First-principles data

Q: What does HSE give for the (001) surface of WCr in P4/nmm (12.0 Å film)?
A: The WF is 4.3 eV.

Q: What does GGA-PBEsol give for RuPt4Pd in P4/mmm?
A: The C33 is 379.1 GPa, the C44 is 112.3 GPa, the Voigt-Reuss-Hill Poisson ratio ν_VRH is 0.335, the polycrystalline longitudinal sound velocity is 4.747 km s⁻¹, the transverse wave speed cT in a polycrystalline solid is 2.365 km s⁻¹ and the Debye temperature from elastic constants is 323.1 K.

Q: What does r²SCAN give for Hf4SnC2Se(11-20) in P-6m2 (slab thickness = 5.0 Å)?
A: The density of states within about 0.2 eV of the Fermi energy is 0.592 states/eV per atom.

Q: What does r²SCAN give for SrPtO3(11-20) in R-3 (slab thickness = 11.1 Å)?
A: The surface energy is 1.1 J/m².

Task: estimate the PET-MAD-S 1.6 (machine-learned potential) result for TaMo3C4 in Pm-3m.
Answer: incompressibility 298 GPa

Q: What does r2SCAN+D3(BJ) give for a sheet of Ca2PbI6 in P-31m (1 layer)?
A: The CBM depth below vacuum is 2.8 eV.

Q: What does r2SCAN+D3(BJ) give for Sb4ScBi3Se6Te6 in Pm?
A: The electron effective mass is 0.23 m_0.

Q: What does r²SCAN give for neutral antisite Pt on the Mg sublattice (Pt(Mg)) in MgZr2Pt in P4mm (supercell of 32 atoms)?
A: The mean outward relaxation of the nearest neighbours around the defect is -0.025 Å and the largest displacement of a host atom is 0.302 Å.

Task: estimate the PET-MAD-S 1.6 (machine-learned potential) result for Na2CdSiSe4 in I-42m.
Answer: GH 14.41 GPa, modulus of elasticity (Hill average) 37.28 GPa, C11 41.39 GPa, C12 24.02 GPa, C13 13.95 GPa and C33 92.16 GPa

Q: What does HSE give for SrAuBiSe3(110) in P21/m (slab thickness = 10.8 Å)?
A: The CBM depth below vacuum is 3.9 eV.

Task: estimate the DFT-LDA result for Co substituting for Fe (Co(Fe)) in LiNbFeSn in F-43m (substitution level 1/8) (remark: doubtful).
Answer: total magnetic moment per cell 0.074 Bohr magnetons and maximum local spin moment 0.021 Bohr magnetons

Task: estimate the r²SCAN result for Sc3RhNi2(110) in P4/mmm (slab thickness = 4.4 Å).
Answer: WF 3.4 eV